Within DFT (PBEsol), a neutral K vacancy (site 2 of 2) in K2S2O5 (P2_1/m) (36-atom cell) is found to have a net spin moment of the cell of 1 μB and a largest spin moment on one atom of 0.051 μB.

Within HSE06 hybrid DFT, Ag2CuSbTe4 (I-42m) is found to have a density of states within about 0.2 eV of the Fermi level of 0.155 states/eV per atom.

Within r2SCAN meta-GGA, a (11-20)-oriented slab of Ca2AgAuAs2 (about 9 Å thick, with Li for the outermost Ag) is found to have an ionization potential of 3.91 eV.

Within mBJ, rocksaline MgMoN2 is found to have a theoretical widest gap near the Fermi level of 0.935 eV and a theoretical gap between filled and empty levels of 0.935 eV.

A freestanding sheet of ScTeSe4 (C2/m) (3 layers) was studied in r2SCAN+D3(BJ) (remark: doubtful: the cells may differ in a second way, such as a distortion that only some of them made, so their differences needn't come from the stated change), where its density of states within about 0.2 eV of the Fermi level equals 0.284 states/eV per atom.

Within vdW-DF3-opt2, Al2PAs (P4/mmm) is found to have a density of states within about 0.4 eV of the Fermi level of 0.354 states/eV per atom.

Fe5Al (P4/mmm) was studied in PBEsol+DMFT, where its largest lasting moment of a d shell in the paramagnet equals 1.900 μB and its largest instantaneous moment of a d shell equals 2.378 μB.

MgBe2N2 (P-3m1) was studied in HSE06 hybrid DFT, where its theoretical band gap equals 5.43 eV.

Within HSE06 hybrid DFT, Cu4As (I4/m) is found to have a density of states within about 0.2 eV of the Fermi level of 0.231 states/eV per atom.

Within r2SCAN meta-GGA, Co4Pt4Ni5Rh (Pm) is found to have a net magnetic moment of 0.96 μB per atom.

Ti5In6(001) (Immm) (6.6 Å film) was studied in r2SCAN meta-GGA, where its surface energy equals 1.38 J/m².

Within DFT (PBEsol), substitutional As on the Pb site in Yb2Au2Pb (P4/mbm) (1 in 6) (remark: doubtful) is found to have a substitution energy of -0.20 eV.